Computed values

crystal & space group & case & theory & result \\
\hline
sulphotsumoite (Bi$_{3}$Te$_{2}$S) & - & (0001) biaxial strain, ε$_{∥}$ = -2.4%, ε$_{⊥}$ = 0 & PBE+D3(BJ) & energy relative to the unstrained structure 12.57 meV atom⁻¹; half-trace of the in-plane stress tensor (compression negative) -2.818 GPa \\
Ga4PN3 & P-43m & +1% biaxial strain in the (111) plane & GFN1-xTB (tight binding) & energy relative to the unstrained structure 1.643 meV atom⁻¹; half-trace of the in-plane stress tensor (compression negative) 1.729 GPa \\
HfCl4 & P2/c & +1.5% biaxial strain in the (001) plane & DFT (LDA) & energy relative to the unstrained structure 1.007 meV atom⁻¹; half-trace of the in-plane stress tensor (compression negative) 0.398 GPa \\
trigonal Se & P3$_{2}$21 & (10$\bar{1}$0) biaxial strain, ε$_{∥}$ = -3.6%, ε$_{⊥}$ = 0 & vdW-DF-cx & energy relative to the unstrained structure 23.51 meV atom⁻¹; half-trace of the in-plane stress tensor (compression negative) -4.664 GPa \\
Cs$_{2}$PtC$_{2}$ & P$\bar{3}$m1 & under uniaxial strain of +4.5% in the [0001] direction, other dimensions fixed & PET-OMat-S (machine-learned potential) & energy relative to the unstrained structure 44.35 meV atom⁻¹; uniaxial stress (tension positive) 9.693 GPa \\
Hg$_{2}$ZnTe$_{3}$ & Imm2 & ε$_{biax}$ = -0.75% in the (010) plane & PET-OMAD-S+D3(BJ) (machine-learned potential) & energy relative to the unstrained structure 0.751 meV atom⁻¹; half-trace of the in-plane stress tensor (compression negative) -0.517 GPa \\
GeSi3 & R3m & +4.5% biaxial strain in the (0001) plane & PET-MAD-S 1.6 (machine-learned potential) & energy relative to the unstrained structure 45.87 meV atom⁻¹; half-trace of the in-plane stress tensor (compression negative) 7.413 GPa \\
GeSi$_{2}$O$_{6}$ & C222 & ε$_{biax}$ = -1.2% in the (001) plane & DFT-PBEsol & energy relative to the unstrained structure 1.569 meV atom⁻¹; half-trace of the in-plane stress tensor (compression negative) -1.377 GPa \\